First-principles data

- half-Heusler ZrNiBi (110) surface, film thickness 6.6 Å: PET-OMat-S (machine-learned potential) surface energy 0.88 J/m2
- Pb3Se2Te (110) surface in #10, film thickness 7.6 Å: PET-OMAD-S (machine-learned potential) surface energy 0.42 J/m2
- Sc2Zr2N3 (001) surface in #12, film thickness 5.4 Å: SOGGA (remark: doubtful: it includes the strain energy of another functional's geometry) surface energy 2.26 J/m2
- Zr4Zn2S in C2/m, (100) surface, 13.3 Å film: PET-OMat-S (machine-learned potential) surface energy 1.62 J/m2
- PbTe2 (001) surface in #205, film thickness 3.8 Å: PBEsol surface energy 0.31 J/m2
- La3Ni3Ge2 (010) surface in #63, film thickness 10.3 Å: BEEF-vdW (remark: doubtful: it includes the strain energy of another functional's geometry) surface energy 0.89 J/m2
- ordered CdS0.6Se0.4 (100) surface in #71, film thickness 7.7 Å: PBEsol surface energy 0.59 J/m2
- Ir2O2F3 in C2/c, (001) surface, 10.8 Å film: SevenNet-0 (machine-learned potential) surface energy 0.89 J/m2
- CsKSiH6 (110) surface in #216, film thickness 5.7 Å: PET-OMat-S (machine-learned potential) surface energy 0.11 J/m2
- Sr2GeAsSb (010) surface in #2, film thickness 14.0 Å: r2SCAN+D3(BJ)-ATM surface energy 0.37 J/m2
- BaCaPt (100) surface in #129, film thickness 9.4 Å: optPBE-vdW (remark: doubtful: it includes the strain energy of another functional's geometry) surface energy 0.49 J/m2
- Ga2SiSe (110) surface in #122, film thickness 10.0 Å: optPBE-vdW (remark: doubtful: it includes the strain energy of another functional's geometry) surface energy 0.71 J/m2